Computed values

When the reaction SiH2* → Si* + H2(g) (elimination from an adsorbed fragment; the group's H leaves with one of its own H atoms) bridging the two atoms of one dimer (Si and Si) on Si(001)-(2×1):H surface, apart from the reacting sites (2.36 nm² surface cell) is calculated with transition-state theory on RPBE//r2SCAN+rVV10 (remark: not checked against measurements; a higher saddle may lie on the way), the decadic logarithm of the kinetic constant for passing over the barrier, k in s⁻¹, at 400 °C is 1.0, the decadic logarithm of the kinetic constant for passing over the barrier, k in s⁻¹, at 600 °C is 4.0, the decadic logarithm of the kinetic constant for passing over the barrier, k in s⁻¹, at 800 °C is 5.9 and the decadic logarithm of the kinetic constant for passing over the barrier, k in s⁻¹, at 1000 °C is 7.3.